Computed values

We ran DFT-r2SCAN on orthorhombic Cu2Au3 intermetallic [Immm] (remark: metallic, and in good metals electrons carry most of the heat) and found that its bulk/shear modulus ratio is 5.21, its P-wave velocity V_P is 3.51 km s⁻¹, its S-wave velocity V_S is 1.37 km s⁻¹, its Debye sound velocity v_D is 1.55 km s⁻¹, its Debye temperature T_D is 187 K and its minimum lattice thermal conductivity is 0.57 W/(m K).

When CeU3O8 [Cmmm] is calculated with r2SCAN+U, the magnetization M is 0.50 μB per atom.

When tetragonal Hf2Ru5B2As [P4/mbm] is calculated with DFT-r2SCAN, the shortest Ru–B bond length is 2.21 angstrom, the shortest Ru–As bond length is 2.58 angstrom and the shortest Hf–B bond length is 2.65 angstrom.

When tetragonal SrMg2RuGa intermetallic [P4/mmm] is calculated with DFT-r2SCAN, the resistivity–mean free path product along the worst axis is 24.9 ×10⁻¹⁶ Ω m².

We ran DFT-HSE06 on monoclinic lanthanum iridium telluride La6IrTe5 [C2/m] and found that its calculated E_g is 0.00 eV.

We ran DFT-r2SCAN on orthorhombic CrAl2 intermetallic [Pnma] and found that its formation energy is -0.15 eV per atom.

When orthorhombic magnesium nickel rhodium oxide MgNiRhO4 [Imma] is calculated with r2SCAN+U, the normalized volume derivative of the magnetic moment, (V/M)(dM/dV) is 0.69 and the bulk modulus −V(∂P/∂V) is 170 GPa.

We ran DFT-r2SCAN on tetragonal LaScRh intermetallic [P4/nmm] and found that its Rh 4d electron count per atom (filled states) is 8.3 and its mean energy of the filled rhodium 4d states measured from the Fermi level is -2.76 eV.